Computed values

Crystal	Space group	Functional	Remark	Result	measured
Na$_{2}$Sr$_{2}$Ti$_{4}$VSi$_{2}$O$_{16}$(PO$_{4}$)	C2, monoclinic	r2SCAN	without LO-TO splitting	top zone-centre optical mode 1052 cm-1	-
NaNbMoO$_{6}$ (sodium niobium molybdenum oxide)	R3, rhombohedral	r2SCAN with independent particles and HSE06's gap	-	electronic contribution to the relative permittivity at the independent-particle level 5.04; V$_{d}$ 16.7; polarization-dependent absorption edge shift 0.06 eV; absorption coefficient at 589 nm 0.00 per μm	-
AlGeF5	P21	r2SCAN, at 0 K, by one route	-	spontaneous polarization 54.1 μC/cm2	-
intermetallic Ti$_{2}$Ir$_{2}$ZnSn$_{2}$	I$\bar{4}$2d, tetragonal	r2SCAN	-	net spin moment 0.0 Bohr magnetons per atom	-
Ba$_{2}$Cd$_{2}$SbAs$_{2}$	C2/m, monoclinic	r2SCAN+rVV10	-	effective hole mass m$_{h}$* along the direction of largest mass 6.10 mₑ; energy separation to the next band at the valence band maximum 0.50 eV; minimum energy separation to the next conduction band for states near the CBM 0.39 eV; minimum energy spacing between the highest and second-highest valence bands near the band edge 0.31 eV; heavier-carrier mean m* 0.36 mₑ; electron–hole directional contrast 5.7	-
RhI$_{2}$Br	C2/m, monoclinic	G₀W₀@r2SCAN (with r2SCAN's spin-orbit coupling added)	-	calculated direct bandgap E$_{g}$,dir (G0W0 with SOC) 2.08 eV; smallest vertical gap minus band gap by single-shot GW including spin-orbit effects 0.12 eV	-
ZrO(SO4)	I-4m2	PBEsol	-	average volume per atom 13 Å3/atom	-
Ca$_{2}$MgP$_{2}$ (calcium magnesium phosphide)	Cmc2$_{1}$, orthorhombic	perturbation theory for the dielectric response (r2SCAN)	-	high-frequency relative permittivity used in polaron modelling 7.15	-
BiSI	Pmmn, orthorhombic	HSE06+D3	-	net spin moment 0.0 Bohr magnetons per atom	-
intermetallic LiAuZn$_{2}$	Fm$\bar{3}$m, cubic	r2SCAN	-	net spin moment 0.0 Bohr magnetons per atom	-
cubic K$_{2}$Sn$_{2}$O$_{3}$	-	r2SCAN+rVV10	-	crystal density 4.26 g/cc; E$_{compound}$ − E$_{competing}$ phases -50 meV atom⁻¹; cohesive energy 4.11 eV/atom	K2Sn2O3 (rhombohedral, R-3m): density = 3.98 g/cm³
Cs$_{2}$CaSnO$_{4}$ (cesium calcium tin oxide)	P2/c, monoclinic	r2SCAN	-	ε$_{∞}$ (r2SCAN) 3.82	-